Calculated properties

formula, symmetry, case, method, "product ρλ of resistivity and mean free path (constant mean free path, along a) [×10⁻¹⁶ Ω m²]", "product ρλ of resistivity and mean free path (constant mean free path, along c) [×10⁻¹⁶ Ω m²]", "product ρλ of resistivity and mean free path (constant mean free path, from the conductivity's mean over directions) [×10⁻¹⁶ Ω m²]"
hcp Tl, -, cell and coordinates from the r²SCAN meta-GGA, PBEsol, 13.0, 8.84, 11.2
4H-Ag, -, cell and coordinates from the r²SCAN meta-GGA, r²SCAN, 8.49, 8.83, 8.60
HfSiSe, "P4/nmm, tetragonal", cell and coordinates from the r²SCAN meta-GGA, HSE06, 22.7, 155, 31.8
Hg3Li, "P63/mmc, hexagonal", cell and coordinates from the r²SCAN meta-GGA, LAK, 15.9, 11.1, 13.9